First-principles data

Within DFT (PBEsol), cubic Cu12Si3S8 (space group Fm-3m) (element: Si) is found to have a mean shielding of ²⁹Si of 484 ppm and a spread of ²⁹Si's shielding between its sites of 290 ppm.
Within r2SCAN-L, NaCu2SiS2F3 (space group P-4) (element: Si) is found to have a mean shielding of ²⁹Si of 379 ppm and a spread of ²⁹Si's shielding between its sites of 207 ppm.